DFT results

gaseous AlH2(Me-amd), Me-amd: N,N'-dimethylacetamidinate | PBE0-D3(BJ) | magnitude of the electric dipole moment, μ: 4.54 D | HOMO energy: -6.38 eV | computed HOMO-LUMO gap: 5.97 eV | zero-point vibrational energy: 382.1 kJ/mol | absolute entropy at 298 K and standard pressure: 404 J/(mol K)
gaseous CuCp(OH2), name: aqua(cyclopentadienyl)copper | ωB97M-V without VV10//ωB97X-D3(BJ) | μ_tot: 5.69 D
gaseous MoCl5(AsH3) | PBE0-D3(BJ) | molecular dipole: 2.89 D | HOMO level: -7.39 eV | computed HOMO–LUMO gap: 2.58 eV | ZPVE: 82.5 kJ/mol | S°_298: 496 J/(mol K) | harmonic vibrational frequency of the most intense IR band: 377 cm⁻¹
gaseous ZnCl(NHiPr) | PBE0-D3(BJ) | molecular dipole: 2.70 D | HOMO level: -6.62 eV | computed HOMO–LUMO gap: 5.81 eV | ZPVE: 291.8 kJ/mol | S°_298: 389 J/(mol K) | harmonic vibrational frequency of the most intense IR band: 3111 cm⁻¹